Simulation summary

## Ir2InCd in P4/mmm
PBEsol results
lowest zone-centre optic mode frequency (negative when imaginary): 105.3 cm-1